DFT results

We ran r²SCAN ΔSCF on an O atom (of a hydroxyl; neighbours In at 2.22 Å (which has 5 O), In at 2.25 Å (6 O), In at 2.30 Å (5 O); H at 0.969 Å; 0.97 Å from the defect) at interstitial H (charge +1; as a hydroxyl; nearest metals In at 2.6 Å, In at 2.7 Å, In at 2.7 Å, Zn at 2.7 Å and Zn at 3.6 Å) in a-InGaZnO₄ at a low density of 5.24 g/cm³ (remark: a learned potential made the glass; without the cell's charged background, about 0.2 eV higher per unit of positive charge) and found that its O 1s core-level shift (CLS) from the mean O binding energy in the pristine film is 1.84 eV.
We ran B2GP-PLYP-D3(BJ)//ωB97X-D3(BJ) on the electron-impact fragmentation of WH₂Cl₃ gas into the cation WH₂Cl₂⁺ and the atomic anion Cl⁻ (remark: not checked against measurements; a structure keeps a stray imaginary mode) and found that its 0 K thermochemical threshold energy is 8.21 eV.
We ran r²SCAN on an unrelaxed geometry taken from a crystal on gaseous Zr(C12H20N)(C7H7) (C12H20N has SMILES CC(C)(C)c1ccc(C(C)(C)C)[n-]1, C7H7 has SMILES C1=CC=C[CH-]C=C1) (from the crystal with space group P21/c, 4 formula units per primitive cell) and found that its energy of the S = 1 state relative to the S = 0 state is 190 kJ/mol.
When rhombohedral ZrKS₂ in R3̄m, No. 166 (cell and coordinates from the r²SCAN meta-GGA) is calculated with LAK + Boltzmann transport with a constant mean free path (remark: the same calculation in r2SCAN missed its lab check; the lattice has imaginary phonons at 295 K in one or more functionals; so anisotropic that a polycrystal's value can lie far from the mean), the single-band carrier concentration at 295 K from the absolute value of the mean RH is 1.71 ×10²² cm⁻³ and the Hall mobility μH at 295 K per nanometer of mean free path is 1.82 cm²/Vs.
We ran r²SCAN on HSE06 geometries on a Cu substitutional on Al (Cu_Al) in α-Al₂O₃ in R3̄c, No. 167 (charge 0, spin 1, about C3 symmetry, nucleus: O with 3 Al at 1.86 to 1.97 Å and 1 Cu at 2.00 Å, 2.0 Å from the atom with the most spin, mean of 3 alike) and found that its ¹⁷O NQCC is 2.74 MHz and its local spin population from Voronoi analysis is 0.150 electrons.
We ran DFT (PBEsol) on polar Pca2₁ ZrO₂ containing Mn on 9.38% of cation sites together with compensating O-site vacancies on 4.69% of O sites (zero stress, single Zr₂₉Mn₃O₆₁ SQS, homogeneous polarization switching via the tetragonal phase) (remark: not checked against measurements; a more distorted form of the stress-free polar phase is lower; an electronic state is unsure; the tetragonal structure is no minimum here, so the path may pass by others) and found that its energy of the polarization-reversed state with respect to the starting state, for a fixed dopant arrangement is 8.2 meV per formula unit and its spontaneous polarisation along c, taken as half the switched charge is 42.4 μC cm⁻².
When a surface Hf atom (bonded to 6 O, and to Cl of the adsorbate; 1.4 Å below the adsorbate-free surface's top heavy atom) beside intact adsorbed SiMe3Cl on bare monoclinic HfO2(-111) (coverage 0.76 per nm²) is calculated with PBEsol ΔSCF on r²SCAN+rVV10 geometries (remark: its lab check passed, but had no case like this; its calibration, in a metal, may not carry over; at best metastable, as a reacted form is lower; less sure for a transition metal in a compound), the Hf 4f7/2 core-electron binding energy (CEBE) from the adsorbate-free substrate's vacuum level on a scale anchored to one measured line is 21.40 eV.
When Pb on Si's site at the intrinsic stacking fault on (111) in SiC in F-43m (charge 0) is calculated with r²SCAN (VASP) (remark: not checked against measurements), the E_seg at the site nearest the fault plane, negative for binding is -0.022 eV, the ΔE_seg (most favorable site near the fault, negative = segregation favored) is -0.045 eV and the change in the fault energy per 1% of sites (of the Si sites, estimated for a dilute random solution) is 1.9 mJ/m².
When gaseous MgEt(OH) (name: ethyl(hydroxo)magnesium) is calculated with r²SCAN-D4//ωB97X-D3(BJ) (remark: not checked against measurements), the IP_vert is 8.64 eV, the AIE is 7.97 eV, the adiabatic electron affinity is 0.34 eV and the first VDE of the corresponding monoanion is 0.75 eV.
We ran r²SCAN+rVV10 on Rh on In's site in zinc-blende InP in F-43m (remark: this charge state isn't settled) and found that its rhodium Bader net charge at a total defect charge of 0 is 0.00 e and its rhodium Bader net charge at a total defect charge of -1 is -0.05 e.
When an inhibitor layer of butanal (bound by butanal → C4H7O* + ½ H2) on clean molybdenum (110) surface (1.54 nm² surface unit cell) is calculated with rev-vdW-DF2//r²SCAN+rVV10 (remark: r2SCAN+rVV10 missed its lab check on layers' densities and losses), the incremental reaction energy per molecule from 4.6 to 5.2 molecules per nm² is -0.76 eV, the incremental reaction energy per molecule from 5.2 to 5.9 molecules per nm² is -0.23 eV and the incremental reaction energy per molecule from 5.9 to 6.5 molecules per nm² is 0.43 eV.
When the gas-phase reaction SiF3(NHtBu) → SiF3 + NHtBu is calculated with r²SCAN-D4//PBE0-D3(BJ) (remark: not checked against measurements), the BDE at 298 K is 443.1 kJ mol⁻¹.
When the gas-phase dissociation MgCl(NHtBu)⁺ → Mg(NHtBu) + Cl⁺ is calculated with ωB97M-V//ωB97X-D3(BJ) (remark: not checked against measurements), the energy of dissociation at 0 K is 10.12 eV.
We ran rev-vdW-DF2 on the reaction Cu(acac)2* → Cu(CH3C(O)CHC(CH2)O)(acac)* + H* on Al-terminated θ-CuAl2(001) (acac: acetylacetonate) (remark: this method missed its lab check; it probably has a faster way to split) and found that its energy of the activated complex relative to the reactant in the gas phase is -3.51 eV.
When an ordered monolayer of the thiol C12H26S (R-SH → RS* + H*, R = dodecyl, H* on a surface anion) on bare wurtzite ZnO(10-10) is calculated with optB88-vdW on rev-vdW-DF2 geometries (remark: this kind of calculation missed its lab check), the optimal packing density among 2.98, 3.98 and 4.47 (lowest energy per molecule) is 2.98 molecules/nm².
When AlF₂I(a) → AlFI(a) + F(a) on CoAl(110)-Al/Co is calculated with RPBE//rev-vdW-DF2, the energy of the activated complex relative to the reactant in the gas phase is -0.47 eV.
We ran r2SCAN meta-GGA on a Zn atom (bonded to 4 O and 1 H; to 4 O without the defect; 2.13 Å from the defect) at interstitial H (charge -1; as H on metal; nearest metals Ga at 1.6 Å, Zn at 2.1 Å, In at 3.1 Å, Zn at 3.2 Å and In at 3.3 Å) in In-Ga-Zn oxide (amorphous, 3:1:2 metal atomic ratio) (remark: not checked against measurements; a learned potential made the glass; usually not the lowest form at this charge; includes a lasting rearrangement of the glass; without the cell's charged background, about 0.2 eV higher per unit of positive charge; with the core hole its sign may differ) and found that its initial-state ΔBE(Zn 1s) vs. the Zn mean in the defect-free film is 0.09 eV and its initial-state Zn 1s core-level binding energy shift relative to the same atom in the defect-free structure is -0.03 eV.
When gaseous Hf(NEtMe)4 (name: tetrakis(ethylmethylamido)hafnium (TEMAH)) is calculated with PBE0-D3(BJ)//ωB97X-D3(BJ) (remark: not checked against measurements; more diffuse functions might bind the anion more; the ion is at best metastable), the adiabatic electron affinity is -0.66 eV and the first VDE of the corresponding monoanion is 0.27 eV.
When the reaction MoCp2H2 → C10H11Mo* + H* (by C-H scission; MoCp2H2 = bis(cyclopentadienyl)dihydridomolybdenum) on clean platinum (111) surface (1.07 nm² surface unit cell) is calculated with r²SCAN+rVV10 (remark: its electronic state is in doubt), the C–H separation at the saddle point for the bond that breaks is 1.13 Å and the lower bound on the saddle-point imaginary frequency is 49 1/cm.
We ran r²SCAN + transition-state theory on interstitial hydrogen in amorphous indium gallium zinc oxide (In:Ga:Zn = 3:2:1) (realization no. 1 of the 174-atom cell) (remark: a learned potential made the glass; not checked against measurements) and found that its proton diffusivity relative to that of the deuteron at 100 °C is 3.2, its proton diffusivity relative to that of the deuteron at 200 °C is 2.3, its proton diffusivity relative to that of the deuteron at 300 °C is 1.9 and its proton diffusivity relative to that of the deuteron at 400 °C is 1.7.
When the gas-phase ion-pair formation e⁻ + RhCp(CO)(PF3) → RhCp(CO)⁺ + PF3⁻ + e⁻ is calculated with PBE0-D3(BJ)//ωB97X-D3(BJ) (remark: not checked against measurements), the 0 K thermochemical threshold energy is 9.42 eV.
When the reaction O-H* + GeH4 → O-GeH3* + H2 on SiO₂ (amorphous, dried, strained exposed Si, 1.4 free OH/nm²) (supercell area 1.45 nm², p_gas = 10 Pa) is calculated with transition-state theory on HSE06-D3(BJ)//r²SCAN+rVV10 (remark: r2SCAN+rVV10 missed its lab check on sticking probabilities; one patch of a glass that a learned potential made; the slab has a lower form; with estimated vibrations), the log₁₀ of the net reaction rate per surface site (s⁻¹) at 150 °C, side reactions ignored is -18.0, the log₁₀ of the net reaction rate per surface site (s⁻¹) at 250 °C, side reactions ignored is -14.3, the log₁₀ of the net reaction rate per surface site (s⁻¹) at 350 °C, side reactions ignored is -11.8 and the log₁₀ of the net reaction rate per surface site (s⁻¹) at 450 °C, side reactions ignored is -10.0.
When the gas-phase dissociative ionization e⁻ + n-Si4H10 → SiH3SiH2SiH2 + SiH3⁺ + 2 e⁻ (parent molecule: tetrasilane) is calculated with r²SCAN-D4//ωB97X-D3(BJ) (remark: not checked against measurements), the 0 K thermochemical threshold energy is 11.28 eV.
When Ta(NMe2)5 adsorbed on Si(111), with one CH3 on each top Si atom (0.87 intact molecules per nm²) is calculated with r²SCAN+rVV10, the closest-contact distance between adsorbate H and surface H atoms not bonded to each other is 2.29 Å, the largest Δr(Ta–N) upon adsorption is 0.016 Å and the largest Δr(C–H) upon adsorption is 0.011 Å.
When the gas-phase dissociation Al(GeH3)Cl2 → Al(GeH3)Cl + Cl is calculated with r²SCAN-D4//ωB97X-D3(BJ) (remark: not checked against measurements), the BDE at 0 K is 4.90 eV.
We ran PBEsol ΔSCF on r²SCAN+rVV10 geometries on a Cl atom (bonded to 3 Cu of the surface) of reacted SiCl4 (split into Cl3Si (on Cu) and Cl (on Cu)) on adsorbate-free Cu(111) (θ = 1.14 nm⁻²) (remark: its lab check passed, but had no case like this; other products may be lower) and found that its Cl 2p3/2 BE (vs. EF, one-point calibration to experiment) is 198.39 eV.
When loss of O⁻ from gaseous TaO₂(OH)⁻ to give TaO(OH) is calculated with ωB97M-V//ωB97X-D3(BJ) (remark: not checked against measurements; spin-contaminated), the energy of dissociation at 0 K is 7.41 eV.
We ran ωB97X-D3(BJ) on gaseous ScCl3(NHMe2)⁻ (doublet, anion of: trichloro(dimethylamine)scandium) and found that its Hirshfeld spin population on the dimethylamine ligand is 0.06.
When an O atom (neighbours In at 2.09 Å (which has 4 O), Zn at 2.22 Å (5 O), In at 2.22 Å (5 O), In at 2.28 Å (6 O)) in In-Ga-Zn oxide (amorphous, 4:1:1 metal atomic ratio) (non-defective cell, melt-quench realization 4) is calculated with LAK ΔSCF on r²SCAN geometries (remark: not checked against measurements; a learned potential made the glass), the O 1s core-level shift (CLS) from the mean O binding energy in the pristine film is 0.42 eV.
When the reaction CoCp(CO)2 → Co(C5H5)(CO)* + CO (CoCp(CO)2 = dicarbonyl(cyclopentadienyl)cobalt) on amorphous Si₃N₄, surface groups: 4.3 NH₂/nm² + 4.3 NH/nm² (1.16 nm² surface unit cell) is calculated with rev-vdW-DF2//r²SCAN+rVV10 (remark: not checked against measurements; its edge-sharing tetrahedra may be unusually reactive; one patch of a glass that a learned potential made; the slab has a lower form), the reaction energy with the products still adsorbed, referenced to the separated reactants is 0.62 eV, the reaction energy between isolated reactants and isolated products is 0.89 eV and the energy of desorption of the volatile product is 0.27 eV.
We ran r²SCAN + dilute-defect thermodynamics on tetragonal ZrAl₃ in I4/mmm, No. 139 (tetragonal D0_23, Al excess of 0.2 at.%) (remark: this method missed its lab check on diffusion in compounds; may not be converged with the cell's size) and found that its Q_eff ∥ c (300 °C, Zr antisite-vacancy pair, formation + migration) is 8.13 eV.
When an isolated pair of neutral Be and Os atoms (lowest electronic state found, head-on collision, by centre-of-mass energy) is calculated with scalar-relativistic r²SCAN (remark: not checked against measurements; lacks spin-orbit coupling, which matters here), the distance of closest approach r0 at E = 1 eV is 1.500 Å, the distance of closest approach r0 at E = 3 eV is 1.417 Å, the distance of closest approach r0 at E = 10 eV is 1.248 Å, the distance of closest approach r0 at E = 30 eV is 1.030 Å and the distance of closest approach r0 at E = 100 eV is 0.788 Å.